Simulation summary

r²SCAN+rVV10 run on cross-layer O_TeV_Te complex in suspended monolayer 2H-MoTe2 (remark: not checked against measurements) finished: E^f[D^0] with O2 gas and solid Te as reservoirs = 0.20 eV
r²SCAN run on MgO (space group Fm-3m), in tension along [111], other stresses relaxed (remark: past the first instability in r2SCAN) finished: d(Mg–O) of the most stretched bond at tensile strain ε = 47.5% = 2.520 Å, d(Mg–O) of the most stretched bond at tensile strain ε = 50% = 2.546 Å
HISS run on interstitial-type H defect near the boundary of non-crystalline ZrO2 on non-crystalline SiO2, site in a-ZrO2 at 4.6 Å from interface no. 1, bound to 1 O in the +1 state and to 3 Zr in the -1 state (remark: one site in one model; one charge is only metastable; the glass itself may hold the carrier; the H stays a proton, with its electrons on the stack's own atoms; the same calculation in HSE06 missed its lab check) finished: E(+1/0) − EV, with EV of amorphous ZrO2 = 6.03 eV
r²SCAN run on monoclinic zirconium dioxide, H interstitial finished: QTAIM charge of the H atom with the defect in the +1 charge state = 0.59 e, QTAIM charge of the H atom with the defect in the -1 charge state = -0.50 e
HSE06 run on 4H-silicon carbide, Pt interstitial, net spin moment: 0 μB for charge +2, 1 μB for charge +1 finished: charge-state transition level (2+/+) referenced to the VBM = 0.69 eV, charge-state transition level (2+/+) under the CBM = 2.45 eV
r²SCAN run on cubic Pt (platinum) (space group Fm-3m), Zr substituting for Pt at the (111) coherent twin boundary (remark: not checked against measurements) finished: segregation energy at the site closest to the fault plane (negative = bound) = -0.047 eV, segregation energy at the lowest-energy site near the fault (negative = bound) = -0.108 eV
HSE06-D3(BJ)//r²SCAN+rVV10 run on amorphous HfO2 with 6.7 OH per nm², reaction C5H7O2* + H2O → Hacac + OH* at a full inhibitor layer of acetylacetone (enol) (bound by Hacac + OH* → C5H7O2* + H2O; 3.3 per nm²), 1.19 nm² cell (remark: r2SCAN+rVV10 missed its lab check on layers' densities and losses; one patch of a glass that a learned potential made) finished: reaction energy including product desorption, relative to the separated reactants = 0.80 eV
r²SCAN+rVV10 run on single Rh adatom on suspended single-layer 1H-MoS2 containing one S vacancy in its upper face, at 4% biaxial tension, at the first-order saddle point of the penetration path finished: energy cost of deforming the sheet = 4.03 eV
B2GP-PLYP-D3(BJ)//ωB97X-D3(BJ) run on IrO(OH)⁻ formation through loss of neutral OH in DEA to gaseous IrO(OH)2 (remark: not checked against measurements) finished: minimum energy thermochemically required for the reaction at 0 K = 1.03 eV
HSE06 on r²SCAN geometries run on amorphous In-Ga-Zn-O (In:Ga:Zn = 1:3:6), Ga atom (bonded to 4 O; 3.75 Å from the defect) at an O vacancy (charge +2; the missing O was bonded to 2 In, 1 Ga and 1 Zn; nearest metals In at 2.0 Å, Zn at 2.2 Å, Ga at 2.3 Å, In at 2.7 Å and Zn at 3.3 Å) (remark: such values missed their lab check; a learned potential made the glass; includes a lasting rearrangement of the glass) finished: ⁷¹Ga quadrupolar coupling constant C_Q = 13.8 MHz
r²SCAN+rVV10 run on otherwise clean Si(001)-2×1 with one Ge atom occupying the closest equivalent top site that is not bonded to the site, reaction Cl* + H* → HCl(g) (recombinative desorption) at neighbouring atoms of two dimers in one row (Si-Cl and Si-H), surface cell area 2.36 nm² (remark: not checked against measurements) finished: ΔE_rxn (separated products) = 2.64 eV
ωB97M-V/C-PCM//B3LYP-D4 run on aqueous cleavage of the Si-Si bond of Si(OH)-Si across the dimer of a nine-atom cage cut from Si(100) and capped with H (a cluster model of silicon) by F⁻, 1 M etchant, 3 more waters treated explicitly, associative channel (remark: this method missed its lab check) finished: maximum Gibbs energy rise from the reactants or any minimum to a later transition state at 25 °C = 69.4 kJ/mol, log10 of the pseudo-first-order Eyring rate constant per bond in s⁻¹ at 25 °C and 1 mol/L etchant = 0.6
ωB97X-D3(BJ) run on gaseous CuH(hfac)⁻, singlet, anion of: (hexafluoroacetylacetonato)hydridocopper finished: Hirshfeld atomic charge of Cu = 0.05 e, Hirshfeld charge on the terminal H atom bonded to the central Cu = -0.31 e, Hirshfeld charge on the hexafluoroacetylacetonato ligand = -0.74 e
HSE06 on r²SCAN geometries run on InGaZnO4 in a low-density amorphous state at 5.53 g/cm³, Ga atom (bonded to 4 O at 1.79 to 1.85 Å), pristine structure from quench run 1 (remark: such values missed their lab check; a learned potential made the glass) finished: ⁷¹Ga quadrupolar coupling constant C_Q = -11.0 MHz
TASK on r²SCAN geometries run on c-Si (Fd-3m) at a substitutional In doping level of 9.2×10²⁰ cm⁻³ (atomic fraction 1.85%), without spin-orbit coupling, periodic arrangement of neutral dopant atoms, undoped bulk r2SCAN cell dimensions (remark: not checked against measurements) finished: energy shift upon doping of the lowest component of the split valence band maximum = -0.544 eV, spectral weight in the lowest-energy level arising from valence band edge splitting = 24 %, doping-induced shift of the second-lowest VBM-derived level = 0.315 eV, weight of the second-lowest split VBM level in the spectral function = 74 %
transition-state theory on optB88-vdW//r²SCAN+rVV10 (no better than guessing on published processes) run on bare Ru(0001) surface versus a methylated amorphous SiO2 surface used to model SiOCH, with 2.8 Si-CH3 and 1.4 OH per nm², initial uptake of (2,4-dimethylpentadienyl)(ethylcyclopentadienyl)ruthenium after the inhibitor trimethoxy(propyl)silane (100 Pa; a full layer wherever it stays), at 10 Pa precursor (remark: r2SCAN+rVV10 missed its lab check on sticking probabilities; first steps on ideal surfaces, not a film's selectivity; one patch of a glass that a learned potential made; the slab may have a lower form; this approach missed its lab check on selectivity; uptake on Ru(0001) may be too high; uptake on SiOCH may be too low) finished: log10 of the uptake rate ratio of Ru(0001) to SiOCH at 250 °C = -6.5, log10 of the uptake rate ratio of Ru(0001) to SiOCH at 350 °C = -5.8
r²SCAN run on an interstitial O2 molecule in amorphous In-Ga-Zn oxide (In:Ga:Zn = 1:2:1), charge 0, as a triplet O2 molecule, with O bonded to no metal, and O bonded to no metal (remark: a learned potential made the glass) finished: bond length d(O-O) = 1.206 Å, ω_max of the defect (harmonic, host fixed) = 1580 cm^-1, average Bader charge of those O atoms = -0.03 e
PBE0-D3(BJ)//ωB97X-D3(BJ) run on gas-phase dissociation InPhCl2 → InPhCl + Cl (remark: not checked against measurements) finished: bond dissociation energy at 0 K = 3.89 eV
r²SCAN run on cubic CoSi2 (cobalt disilicide) (space group Fm-3m), freestanding (111) thin film (t = 1.84 nm), 18-atomic-layer slab, both surfaces Si-terminated, unrelaxed spacing of 0.77 Å to the subsurface Co layer, ordered N adlayer (8.2 atoms/nm²) on the top surface, T = 300 K, transport along [1-21] (remark: not checked against measurements; the adsorbed layer is unstable against desorbing as molecules) finished: G_ball/W = 15.6 G₀/nm, area-normalized ballistic conductance = 0.659 ×10¹⁵ S/m², ratio of ballistic conductance per cross-sectional area to that of the bulk = 0.811, σ/σ_bulk in the constant relaxation time approximation with τ = τ_bulk = 0.639, ballistic conductance normalised by that of the bare film for the same transport direction = 0.810
r²SCAN+rVV10//rev-vdW-DF2 run on the reaction Ta(CH3)* + H* → Ta* + CH4* on Si-terminated TaSi2(10-12) (remark: this method puts whole depositions too far uphill) finished: ΔE_rxn (species adsorbed separately) = 0.84 eV
HSE06-D3//r²SCAN+rVV10 run on Zr(NEtMe)4 adsorbed on hydroxylated hexagonal La2O3(0001), with 10.0 OH per nm², coverage 0.83 × 10¹⁴ cm⁻², molecular state (remark: not checked against measurements; one of several forms of this termination; the surface is metastable, as it has a lower form; a bond of the surface opens) finished: E_ads (negative for stable adsorption) = -2.19 eV
ωB97X-D3(BJ) run on gaseous Zn(OH)⁺, singlet, cation of: hydroxozinc finished: Zn–O interatomic distance = 1.751 Å
PBE0-D3(BJ) on r²SCAN+rVV10 geometries run on fluorosilicate glass (SiOF) with 7% F (modelled as Si36F8O68), one NO molecule, at one cell's bottleneck, in a ring of 11 Si and 11 O atoms, centred 2.02 Å from the nearest atom of the undisturbed glass, closest contact O to F 2.61 Å (remark: not checked against measurements; the glass is a bond-switching model; the search can miss sites where the gas takes an electron or reacts) finished: overall permeation barrier along the optimal minimum-energy path (MEP) through the glass, referenced to the isolated gas species = 0.48 eV, diffusion energy barrier ΔE_diff (top of the easiest pathway through the glass, with the lowest-energy site as zero) = 0.71 eV
HSE06 on r²SCAN geometries run on amorphous In-Ga-Zn-O (In:Ga:Zn = 1:1:4), Zn atom (bonded to 4 O at 1.89 to 2.04 Å), pristine structure from quench run 3 (remark: such values missed their lab check; a learned potential made the glass) finished: nuclear quadrupole coupling constant C_Q of ⁶⁷Zn = -26.3 MHz